First-principles data

Mg<sub>2</sub>Au<sub>4</sub>SiGeS<sub>6</sub>Se<sub>2</sub> [Cm] by PBEsol (remark: doubtful: it relaxed to a cell whose proportions differ from the given one's by over 8%) → volume 22 Å³ per atom
TaRuPt<sub>4</sub> intermetallic [F-43m] by r2SCAN → volume 16 Å³ per atom
Ti<sub>5</sub>MoZn<sub>4</sub> intermetallic [P4/mmm] by PBEsol → volume 15 Å³ per atom
AuIn<sub>8</sub> intermetallic [I4/mmm] by PET-MAD-S 1.6 (machine-learned potential) → volume 25 Å³ per atom
MnPd4 [I4/m] by r2SCAN (remark: not the ground state) → volume 15 Å³ per atom
titanium niobium selenide TiNbSe<sub>4</sub> [C2/m] by PET-OMAD-S (machine-learned potential) → volume 24 Å³ per atom
ThCd<sub>2</sub> intermetallic [P6/mmm] by r2SCAN → volume 25 Å³ per atom
strontium hexafluorogermanate [P312] by SevenNet-l3i5+D3(BJ) (machine-learned potential) → volume 16 Å³ per atom